DFT results

AgCd2GaS4 [I-42m]; mBJ (remark: doubtful); mh* (harmonic average over directions) 1.299 m_e
Al2GaAs2P [I-4m2]; HLE17; mh* (harmonic average over directions) 0.292 m_e
Zn4SSeTe2 [R3m]; GGA-PBEsol; mh* (harmonic average over directions) 0.203 m_e; Voigt–Reuss–Hill shear modulus 26.56 GPa; Young's modulus (Voigt–Reuss–Hill average) 69.13 GPa; elastic modulus C11 98.33 GPa; elastic modulus C12 38.86 GPa
TaNaF6 [Fm-3m]; DFT-LDA (remark: doubtful); mh* (harmonic average over directions) 4.858 m_e
CsRbInBr5 [Pmmm]; r2SCAN meta-GGA (remark: doubtful); mh* (harmonic average over directions) 1.212 m_e
Na2SrSiO4 [I-42m]; GGA-PBEsol; mh* (harmonic average over directions) 3.647 m_e; Voigt–Reuss–Hill shear modulus 26.58 GPa; Young's modulus (Voigt–Reuss–Hill average) 71.38 GPa; elastic modulus C11 160.1 GPa; elastic modulus C12 6.35 GPa
Al2AuLiS4 [I-4]; r2SCAN meta-GGA; mh* (harmonic average over directions) 1.506 m_e
GaAl2BAs4 [Pmm2]; GGA-PBEsol; mh* (harmonic average over directions) 0.177 m_e; Voigt–Reuss–Hill shear modulus 48.63 GPa; Young's modulus (Voigt–Reuss–Hill average) 121.6 GPa; maximum zone-centre vibrational frequency of the computational cell 586.1 cm⁻¹; Hill-averaged Poisson ratio 0.251; hardness (Vickers, empirical estimate) 7.342 GPa